DFT results

r²SCAN+rVV10 gives the reaction O-Mn(C5H5)* + H2S → O-Mn(SH)* + CpH (co-reactant's ligand exchange; following O-H* + MnCp2 → O-Mn(C5H5)* + CpH; the grafted Mn is bonded to one O and one OH of the surface) on hydroxylated (101) surface of α-cristobalite SiO2, 4.9 OH nm⁻², all single silanols (1.63 nm² cell) (remark: the reference surface isn't in its lowest form; the reference surface relaxed to a lower form) a length of the new Mn-S bond in the product of 2.31 Å.